Calculated properties

At the r2SCAN+rVV10 level, the etch step (*O)3Si(CF3) + H2O(g) → (*O)2Si(CF3)(OH) + *OH (H2O breaking the Si-O back bond) on α-cristobalite SiO2(101) with 4.9 single silanols per nm² (1.63 nm² cell) shows an E_HOMO − E_vac of the slab before reaction of -8.40 eV, a pre-reaction lowest unoccupied energy level of the slab with respect to vacuum of -1.65 eV and an out-of-plane dipole change per cell at the transition state (relative to the surface before reaction, positive outwards) of 0.09 e Å.
At the r2SCAN+rVV10 level, the etch step (*Ge)(*Si)(*SiCl)SiCl + HCl(g) → (*Ge)(*SiCl)SiCl2 + *SiH (HCl breaking the Si-Si back bond; Ge in place of one of the site's Si neighbours) on Cl-terminated Si(100)-(2×1) (one Cl per dimer atom) (1.18 nm² cell) (remark: its k-points omit Γ, so the gap may be too wide) shows an E_HOMO − E_vac of the slab before reaction of -6.19 eV and a pre-reaction lowest unoccupied energy level of the slab with respect to vacuum of -4.68 eV.